Computed values

S on C's site next to interstitial C in 4H-SiC (space group P63mc) (on the hexagonal site of C, net spin 1 μB at charge +1 and 0 μB at charge 0, in a metastable form at charge +1) was studied in HISS (remark: it has rearranged away from the named sites; such values missed their lab check), where its Franck–Condon shift dFC in charge state +1, from the geometry of charge state 0 equals 0.85 eV and its Franck–Condon shift dFC in charge state 0, from the geometry of charge state +1 equals 0.95 eV.
Within HISS, the C-Bi pair (C_Si–Bi_Si) in c-silicon (total magnetic moment 0 μB for q = +1 and 1 μB for q = 0) (remark: such values missed their lab check) is found to have a Franck–Condon shift dFC in charge state +1, from the geometry of charge state 0 of 0.48 eV, a Huang–Rhys factor in charge state +1, starting from the geometry of charge state 0 of 13, an effective mode energy in charge state +1, one-dimensional +1/0 configuration coordinate of 37 meV, an effective mode energy in charge state 0, one-dimensional +1/0 configuration coordinate of 24 meV and a spectral width of the emission at T = 0 K (h⁺ capture, initial q = 0) of 0.29 eV.
Within HISS, the F-Ba pair (F_O–Ba_Hf) in monoclinic hafnium oxide (O site with Hf coordination number 3 and average bond distance 2.08 Å, supercell moment 0 μB for charge +1, 1 μB for charge 0) (remark: a lower electronic state was found; one charge is never the lowest (negative U); such values missed their lab check) is found to have a Franck–Condon shift dFC in charge state +1, from the geometry of charge state 0 of 2.80 eV, a Huang–Rhys factor in charge state +1, starting from the geometry of charge state 0 of 54, an effective mode energy in charge state +1, one-dimensional +1/0 configuration coordinate of 50 meV, a Franck–Condon shift dFC in charge state 0, from the geometry of charge state +1 of 4.43 eV, a Huang–Rhys factor in charge state 0, starting from the geometry of charge state +1 of 130 and an effective mode energy in charge state 0, one-dimensional +1/0 configuration coordinate of 32 meV.
Interstitial N in monoclinic ZrO2 (space group P21/c) (net spin 1 μB at charge -2 and 0 μB at charge -3) was studied in DFT (r2SCAN) (remark: one charge is never the lowest (negative U); such values missed their lab check), where its Franck–Condon shift dFC in charge state -2, from the geometry of charge state -3 equals 1.52 eV, its Huang–Rhys factor in charge state -2, starting from the geometry of charge state -3 equals 54, its effective mode energy in charge state -2, one-dimensional -2/-3 configuration coordinate equals 25 meV, its Franck–Condon shift dFC in charge state -3, from the geometry of charge state -2 equals 1.60 eV, its Huang–Rhys factor in charge state -3, starting from the geometry of charge state -2 equals 54 and its effective mode energy in charge state -3, one-dimensional -2/-3 configuration coordinate equals 26 meV.
The P-Ge pair (P_Si–Ge_Si) in β-silicon nitride (μ_tot(q = 0) = 1 μB, μ_tot(q = -1) = 0 μB, q = 0 in a metastable atomic configuration) was studied in DFT (r2SCAN) (remark: one charge is never the lowest (negative U); it has rearranged away from the named sites; such values missed their lab check), where its Franck–Condon shift dFC in charge state 0, from the geometry of charge state -1 equals 1.70 eV and its Franck–Condon shift dFC in charge state -1, from the geometry of charge state 0 equals 2.96 eV.
Ge on Ti's site in anatase TiO2 (space group I41/amd) (net spin 1 μB at charge +1 and 0 μB at charge 0) was studied in DFT (r2SCAN) (remark: one charge would lose its carrier to a band; from an extrapolated curve; such values missed their lab check), where its Franck–Condon shift dFC in charge state +1, from the geometry of charge state 0 equals 0.56 eV and its Huang–Rhys factor in charge state +1, starting from the geometry of charge state 0 equals 13.
The Zr-Al pair (Zr_Si–Al_Si) in α-quartz silica (space group P3221, trigonal) (total magnetic moment 1 μB for q = 0 and 0 μB for q = -1) was studied in HISS (remark: the pair isn't bound at some charges; such values missed their lab check), where its Franck–Condon shift dFC in charge state 0, from the geometry of charge state -1 equals 1.46 eV, its Huang–Rhys factor in charge state 0, starting from the geometry of charge state -1 equals 41, its effective mode energy in charge state 0, one-dimensional 0/-1 configuration coordinate equals 30 meV, its Franck–Condon shift dFC in charge state -1, from the geometry of charge state 0 equals 1.71 eV, its Huang–Rhys factor in charge state -1, starting from the geometry of charge state 0 equals 42 and its effective mode energy in charge state -1, one-dimensional 0/-1 configuration coordinate equals 35 meV.
Within HISS, a Ni-for-Y substitution in C-type yttrium oxide (at the Y site with 6 O neighbors (average distance 2.28 Å), spin moment 1 μB in the -2 charge state and 0 μB in the -3 charge state, with the -2 charge state in a metastable structure) (remark: it has rearranged away from the named sites; a lower electronic state was found; such values missed their lab check) is found to have a Franck–Condon shift dFC in charge state -2, from the geometry of charge state -3 of 1.23 eV, a Huang–Rhys factor in charge state -2, starting from the geometry of charge state -3 of 52, an effective mode energy in charge state -2, one-dimensional -2/-3 configuration coordinate of 20 meV, a Franck–Condon shift dFC in charge state -3, from the geometry of charge state -2 of 1.43 eV, a Huang–Rhys factor in charge state -3, starting from the geometry of charge state -2 of 46 and an effective mode energy in charge state -3, one-dimensional -2/-3 configuration coordinate of 27 meV.